compound	method	minimum bond length from adsorbed-species carbon to surface ruthenium [angstrom]	maximum C-C bond length within the adsorbate [angstrom]
adsorbed CH3C(C)CCH2 on Ru(0001)	rev-vdW-DF2	1.99	1.50